DFT results

Within rev-vdW-DF2 on r2SCAN+rVV10 geometries, one W atom on free-standing monolayer 1H-MoS2 with one S vacancy in the upper face (remark: the same calculation in r2SCAN+rVV10 missed its lab check) is found to have a saddle-point energy for passing through, measured from the free-atom limit of -2.17 eV and a transition-state energy of through-layer migration, adatom on the pristine layer as reference of -0.03 eV. Within ωB97X-D3(BJ), gaseous MoO2Br2⁻ (doublet, anion of: dibromodioxomolybdenum) is found to have a Mo–O interatomic distance (central atom to ligand) of 1.697 Å, a Mo–Br interatomic distance (central atom to ligand) of 2.494 Å, an angle subtended at Mo by two Br atoms of 96 degrees, a smallest Br–Mo–O bond angle of 110 degrees, a largest bromine–molybdenum–oxygen bond angle of 111 degrees and an angle subtended at Mo by two O atoms of 117 degrees. Within RPBE//rev-vdW-DF2, Ni(CH2CHCH) adsorbate on Ni-terminated δ-Ni2Si(100) (lattice axes b < a < c) (remark: the same calculation in rev-vdW-DF2 missed its lab check) is found to have an energy of formation from Ni(s), CH4(g) and H2(g) of 3.74 eV. an interstitial nitrogen impurity at the (101) twin plane of NiSi (MnP prototype) (solute coverage 1.98 atoms/nm²) was studied in r2SCAN + Landauer transport (remark: this method missed its lab check on pure metals' clean boundaries; a lower structure may exist; may not be converged), where its additional specific resistance due to the solute equals 1.11 fΩ m², its Sharvin-corrected specific resistance equals 2.78 fΩ m², its mean reflection coefficient for electrons equals 63.5 % and its area-normalised Landauer conductance, G/A equals 0.2282 ×10¹⁵ S/m².